{"formula": "Si(111), with one H on each top Si atom, then modified (H replaced by Br: 0.9 per nm²)", "case": "recoil ejection of SiBr from the surface, kick along the outward normal to the group SiBr as a whole, which has 3 Si-Si bonds to the surface and whose Si lies 2.26 Å below the highest atom, 1.15 nm² cell at 0 K, one trajectory after a recoil of 18.78 eV", "xc": "r2SCAN molecular dynamics", "force pulling the SiBr fragment back toward the surface at 9.09 fs [eV/Å]": 3.33, "force pulling the SiBr fragment back toward the surface at 18.56 fs [eV/Å]": 4.77, "force pulling the SiBr fragment back toward the surface at 28.31 fs [eV/Å]": 3.96, "force pulling the SiBr fragment back toward the surface at 38.43 fs [eV/Å]": 2.55, "force pulling the SiBr fragment back toward the surface at 50.73 fs [eV/Å]": 2.06, "force pulling the SiBr fragment back toward the surface at 61.79 fs [eV/Å]": 2.02}